First-principles data

compound; case; functional; remark; result
α-cristobalite SiO₂(101) surface with 4.9 OCH₃ groups per nm²; etch step (*O)3Si(OCH3) + HF(g) + HF(g) → (*O)2SiF(OCH3) + *OH + HF(g) (HF breaking the Si-O back bond, with a second HF as the proton's relay), 1.63 nm² supercell; HSE06-D3(BJ)//r2SCAN+rVV10 with a CCSD(T) cluster correction; "not checked against measurements; a better way to the gas may need less"; desorption energy of the gas-phase product 0.34 eV
amorphous Ta2O5 with 4.7 OH per nm²; etch step *Ta + *OH + HCl(g) → *Ta-Cl + H2O(g) (HCl turning OH into H2O), 1.27 nm² cell; r2SCAN+rVV10; "not checked against measurements; a better way to the gas may need less; one patch of a glass that a learned potential made; the surface is metastable, as it has a lower form"; E_des of the gaseous product 1.34 eV
Ge(100)-2×1 with the dangling bond of every dimer atom saturated by one H; etch step (*Ge)2(*GeH)GeH + Br(g) → (*Ge)2(*GeH)Ge• + HBr(g) (Br• taking H), 1.28 nm² supercell; RPBE//r2SCAN+rVV10; "not checked against measurements; the path is probably at a poor site"; desorption energy of the gas-phase product -0.06 eV
NH₂/NH-terminated β-Si₃N₄(0001) (6.0 NH₂/nm², 6.0 NH/nm²); "etch step (*N)SiF3 + PF3(g) → *N(PF2) + SiF4(g) (PF3 breaking the last Si-N back bond; once the site has reacted with 2 HF), 1.50 nm² supercell"; HSE06-D3(BJ)//r2SCAN+rVV10 with a ωB97M-V cluster correction; "not checked against measurements; a better way to the gas may need less"; desorption energy of the gas-phase product 0.26 eV